Computed values

| Compound | Symmetry | Theory | Result |
|---|---|---|---|
| Bi2SbSe3 | P-3m1 | r²SCAN+rVV10 | percent change of axes for 1 percent of volume (a) 0.11; percent change of axes for 1 percent of volume (c) 0.79 |
| potassium manganese chromium oxide K3MnCrO8 | R3m | r2SCAN | percent change of axes for 1 percent of volume (a) 0.37; percent change of axes for 1 percent of volume (c) 0.25 |
| PdSeO3 | P21/m | r²SCAN+rVV10 | percent change of axes for 1 percent of volume (a) 0.39; percent change of axes for 1 percent of volume (b) -0.04; percent change of axes for 1 percent of volume (c) 0.74 |
| ordered Cd0.5Zn0.5SiP2 | I-4 | r2SCAN | percent change of axes for 1 percent of volume (a) 0.34; percent change of axes for 1 percent of volume (c) 0.32 |
| barium strontium tin oxide BaSrSnO4 | Cmcm | r2SCAN | percent change of axes for 1 percent of volume (a) 0.35; percent change of axes for 1 percent of volume (b) 0.29; percent change of axes for 1 percent of volume (c) 0.35 |
| Zr5Ir3 intermetallic | P63/mcm | r2SCAN | percent change of axes for 1 percent of volume (a) 0.26; percent change of axes for 1 percent of volume (c) 0.48 |
| Cu3AsSeS3 | Cm | r2SCAN | percent change of axes for 1 percent of volume (a) 0.33; percent change of axes for 1 percent of volume (b) 0.35; percent change of axes for 1 percent of volume (c) 0.33 |
| TaPd2 intermetallic | Immm | r2SCAN | percent change of axes for 1 percent of volume (a) 0.50; percent change of axes for 1 percent of volume (b) 0.13; percent change of axes for 1 percent of volume (c) 0.37 |
| Ba2Ho(BO3)2Cl | P21/m | r2SCAN | percent change of axes for 1 percent of volume (a) 0.19; percent change of axes for 1 percent of volume (b) 0.19; percent change of axes for 1 percent of volume (c) 0.58 |
| Bi2SiO5 | Cmc21 | r2SCAN | percent change of axes for 1 percent of volume (a) 0.37; percent change of axes for 1 percent of volume (b) 0.28; percent change of axes for 1 percent of volume (c) 0.35 |
| bismuth ruthenium oxide Bi6RuO12 | P-1 | r2SCAN | percent change of axes for 1 percent of volume (a) 0.37; percent change of axes for 1 percent of volume (b) 0.40; percent change of axes for 1 percent of volume (c) 0.28 |
| melilite-type Sr2MnGe2O7 | - | r²SCAN+U | percent change of axes for 1 percent of volume (a) 0.32; percent change of axes for 1 percent of volume (c) 0.37 |